[r²SCAN] CaPd3O4 (Pm-3n, no. 223): net magnetic moment = 0.00 μB/atom
[r²SCAN] Ba3Nb4O12 (Im-3m): net magnetic moment = 0.00 μB/atom
[r2SCAN+U+rVV10] Cs2LiMnCl6 (I4/mmm, no. 139): net magnetic moment = 0.40 μB/atom
[r2SCAN+rVV10] potassium tetrabromoplatinate(II) (K2PtBr4) (P4/mmm, no. 123): net magnetic moment = 0.00 μB/atom